[r2SCAN meta-GGA] CoAuZn5 [P4/mmm]: elastic stiffness C11 = 116 GPa, elastic stiffness C12 = 91.7 GPa, elastic stiffness C13 = 103 GPa, elastic stiffness C33 = 170 GPa, elastic stiffness C44 = 62.8 GPa, elastic stiffness C66 = 69.3 GPa
[r2SCAN meta-GGA] Sn₆Au₂Pt [P3̄1m, #162]: occupation n_5p per Sn atom = 2.5, band center ε_5p − EF of occupied Sn states = -3.01 eV
[r2SCAN meta-GGA] Cu₂Pd₄Mg₂B [I4/mmm, #139]: ε′(633 nm) = -7.4, imaginary part of the dielectric constant at a wavelength of 633 nm = 20
[r2SCAN meta-GGA] Y2NiZnC [P4/mmm]: nearest-neighbour Ni–C distance = 1.83 Å, nearest-neighbour Y–C distance = 2.49 Å, nearest-neighbour Y–Zn distance = 3.09 Å